Simulation summary

reactant complex of the gas-phase protolysis Ti(N(CH3)2)2Cl2 + N2H4 → Ti(N(CH3)2)(NH2NH)Cl2 + HN(CH3)2, singlet spin state / r²SCAN-D4//ωB97X-D3(BJ) (remark: not checked against measurements) / enthalpy at 298 K relative to the separated reactants: -60.9 kJ/mol
product complex of the gas-phase ligand exchange Mo((CH3)3CN)2(N(CH3)2)2 + BH3 → MoH((CH3)3CN)2(N(CH3)2) + BH2N(CH3)2, singlet spin state / ωB97M-V//ωB97X-D3(BJ) (remark: not checked against measurements) / enthalpy at 298 K relative to the separated reactants: -224.8 kJ/mol